Computed values

Crystal  Symmetry  System  Theory  Result
LaCuOS  P4/nmm  -1% biaxial strain in the (001) plane  DFT (PBEsol)  strain energy 1.864 meV/atom; mean in-plane normal stress in the tension-positive convention -1.765 GPa
SiO2  Pna21  +3% (001) biaxial strain  Vashishta (force field)  strain energy 4.215 meV/atom; mean in-plane normal stress in the tension-positive convention 1.475 GPa
CaMnSSe  Cm  -0.8% uniaxial strain along [100]  PET-OMat-S (machine-learned potential)  strain energy 0.296 meV/atom; uniaxial tensile stress (negative in compression) -0.574 GPa
Pb3CdSeTe3  Pmmm  ε_[010] = -3.6%, uniaxial  GFN1-xTB (tight binding)  strain energy 29.37 meV/atom; uniaxial tensile stress (negative in compression) -9.383 GPa